B2 YZn, face: (1 0 0) by r2SCAN, with faces that PET-OMat relaxed and DFT didn't → E$_{form}$ (5 nm NP, MLFF-only slab relaxation) -0.219 eV/atom